Ni2PtMo (space group I4/mmm) was studied in DFT-LDA (remark: doubtful: it includes the strain energy of another functional's geometry), where its energy difference ΔE with respect to the I-4m2 phase equals 57.44 meV/atom.